| crystal | space group | case | theory | remark | result |
|---|---|---|---|---|---|
| gaseous NH2F | - | name: fluoroamine | binary-encounter-Bethe (BEB) theory on Hartree-Fock orbitals with an ωB97M-V threshold | not checked against measurements | peak total electron-impact ionization cross section 3.55 Å²; electron energy at the peak of the ionization cross section 102 eV |
| B2 NiAl | Pm-3m | P on Ni's site | DFT-PBEsol | not checked against measurements | relaxation volume 5.0 Å³; slope of the formation energy with tensile biaxial strain in the (001) plane -38 meV/%; slope of the formation energy with tensile strain under uniaxial stress along [100] -11 meV/% |
| reactant complex of the gas-phase oxidative addition Ru(CH3)Cp(CO) + NH3 → RuH(CH3)(NH2)Cp(CO) | - | multiplicity: singlet | ωB97X-D3(BJ) | - | N-H distance (bond that the reaction breaks) 1.02 Å; N-H Mayer bond order (bond that the reaction breaks) 0.96; Ru-N distance (bond that the reaction forms) 2.15 Å; Ru-N Mayer bond order (bond that the reaction forms) 0.44; Ru-H distance (bond that the reaction forms) 2.66 Å; Ru-H Mayer bond order (bond that the reaction forms) 0.02 |
| w-Al$_{0.67}$Sc$_{0.33}$N:Y with Y at 4.17% of cation sites | - | stress-free, Al$_{30}$Sc$_{16}$Y$_{2}$N$_{48}$ SQS supercell, one configuration | DFT-HSE06 | the same calculation in r2SCAN+rVV10 missed its lab check | optical permittivity perpendicular to c 4.83; optical permittivity along c 5.04 |
| wurtzite AlN | P63mc | P on N's site, charge +1, spin 1/2, about C3v symmetry, nucleus: Al with 4 N at 1.86 to 1.92 Å, 4.79 Å from the atom with the most spin, mean of 3 alike | DD-PBE0 on HSE06 geometries | the isotropic part lacks core polarization | isotropic ²⁷Al hyperfine coupling a 3.96 MHz; axial ²⁷Al hyperfine coupling b (A∥ = a + 2b) 1.44 MHz |
| a free-standing (111) film of 5 cation layers cut from non-polar orthorhombic (Pbcn) HfO2 | - | indexed on a 4.9 × 5.7 × 5.2 Å cell, with 1 HF taken up on each face per 48 Å² cell | r²SCAN+rVV10 | not checked against measurements; sensitive to the arrangement of H; the k-mesh can miss a band edge | electron affinity (from the bulk band edge, mean of both faces) 2.66 eV |
| ScZn$_{2}$ | #194 | at the r2SCAN equilibrium geometry | DFT-HSE06 | - | mean Fermi velocity 3.76 ×10⁵ m/s |
| bare (110) face of tungsten | - | reaction Mo(CO)6 → Mo(CO)5* + CO* at a full inhibitor layer of benzaldehyde (bound by benzaldehyde → C7H5O* + ½ H2; 2.0 per nm²), surface cell area 1.48 nm² | r²SCAN+rVV10 | not checked against measurements; from a constrained structure, not a true saddle | transition-state energy (relative to the separated reactants) 0.12 eV; activation barrier (from the adsorbed state) 0.80 eV; shift of the transition-state energy by the inhibitor (inhibited less uninhibited surface, each at its best site) 5.72 eV |
| free-standing brookite TiO$_{2}$(100) slab with 6 cation layers | - | indexed with a = 9.2 Å, b = 5.4 Å, c = 5.1 Å, no adsorbates | r²SCAN+rVV10 | not checked against measurements | surface energy (mean of both faces) 1.4 J/m²; magnitude of the difference between its faces' vacuum levels 0.00 eV |
| model native oxide of Cu: Cu$_{2}$O(100), bridging OH coverage 5.6 per nm² | - | reaction C2H3O2* + H2O → AcOH + OH* at a full inhibitor layer of acetic acid (bound by AcOH + OH* → C2H3O2* + H2O; 5.6 per nm²), surface cell area 1.43 nm² | HSE06-D3(BJ)//r²SCAN+rVV10 | r2SCAN+rVV10 missed its lab check on layers' densities and losses; the reference surface relaxed to a lower form | reaction energy (from the separated reactants to the adsorbed products) -0.57 eV; reaction energy (from the separated reactants to the separated products) 0.16 eV; desorption energy of the gaseous product 0.73 eV |
| an intermediate of the gas-phase ligand exchange MoF6 + TiCl4 → MoClF5 + TiCl3F | - | singlet, with both the old and the new bonds | ωB97X-D3(BJ) | - | Mo-F distance (bond that the reaction breaks) 2.05 Å; Mo-F Mayer bond order (bond that the reaction breaks) 0.45; Ti-Cl distance (bond that the reaction breaks) 2.37 Å; Ti-Cl Mayer bond order (bond that the reaction breaks) 0.64; Mo-Cl distance (bond that the reaction forms) 2.58 Å; Mo-Cl Mayer bond order (bond that the reaction forms) 0.67 |
| gaseous NHiPr | - | name: isopropylaminyl radical | ωB97M-V//ωB97X-D3(BJ) | - | change in the anion's energy on relaxing from the neutral's geometry -0.10 eV |